Calculated properties

## Cd₂ZnTe₃ (cadmium zinc telluride) (#9)
r2SCAN+rVV10 results
volume: 32 Å³ per atom

## Mg4O3(CN2) (R-3m)
r2SCAN results
volume: 10 Å³ per atom